LaAlBr6 in Fm-3m by PET-MAD-S 1.6 (machine-learned potential) → lowest zone-center optical phonon frequency (negative if imaginary) -32.92 1/cm
CaRuO4 in I41/a, biaxially strained by +1% in the (001) plane, cell otherwise fixed by HSE → lowest zone-center optical phonon frequency (negative if imaginary) 95.38 1/cm
chalcopyrite copper gallium diselenide, under biaxial strain of +2.25% in the (110) plane by PET-OMat-S+D3(BJ) (machine-learned potential) → lowest zone-center optical phonon frequency (negative if imaginary) 55.74 1/cm
K2HgTe in Fm-3m by PET-OMat-S+D3(BJ) (machine-learned potential) → lowest zone-center optical phonon frequency (negative if imaginary) 44.64 1/cm
Pt2Cu2InSn in I4mm by r²SCAN → lowest zone-center optical phonon frequency (negative if imaginary) 75.25 1/cm
AlBP2 in P3m1 by GGA-PBEsol → lowest zone-center optical phonon frequency (negative if imaginary) 119.5 1/cm, mean phonon thermal conductivity κph at a temperature of 300 K 54.98 W/(m K), lattice contribution to the thermal conductivity normal to the c axis at 300 K 57.86 W/(m K), lattice thermal conductivity in the c direction at 300 K 49.22 W/(m K), orientation-averaged phonon thermal conductivity at 300 K for isotopically pure material 55.77 W/(m K)
SrHfO3 (strontium hafnate) in Cmcm by r²SCAN → lowest zone-center optical phonon frequency (negative if imaginary) 57.87 1/cm
Rh2Sn3Pb in Fmm2 by PET-MAD-S 1.6 (machine-learned potential) → lowest zone-center optical phonon frequency (negative if imaginary) 74.07 1/cm
SrOBr in C2/m by HSE06+D3 → lowest zone-center optical phonon frequency (negative if imaginary) 58.48 1/cm
SbCl2Br in P1 by LDA → lowest zone-center optical phonon frequency (negative if imaginary) 47.37 1/cm
B11 TiAg in P4/nmm, uniaxial strain ∥ [110]: +0.8% by BEEF-vdW → lowest zone-center optical phonon frequency (negative if imaginary) 85.22 1/cm
Rb2CdF4 in I4/mmm, under biaxial strain of -0.8% in the (001) plane by r²SCAN+D3(BJ)-ATM → lowest zone-center optical phonon frequency (negative if imaginary) 62.14 1/cm, average ε∞ 2.172, mean long-wavelength refractive index 1.474, birefringence n∥ − n⊥ relative to the optic axis -0.002